{"compound": "the reaction MoH2Cp2* → MoH2(Cp)* + (Cp)* on Mo(110) precovered with 11.4 O per nm²", "system": "1.75 nm² cell", "method": "r2SCAN+rVV10//rev-vdW-DF2", "remark": "the same calculation in rev-vdW-DF2 missed its lab check on clean surfaces' barriers; the layer has a lower arrangement that the search missed; the barrier may be far too high, as the path may not begin at the reactant's lowest pose; the saddle has no imaginary mode on a rigid slab; the layer rearranges into a higher form than its reference, and a lower one may exist", "transition-state energy relative to the gas-phase reactant [eV]": -1.86}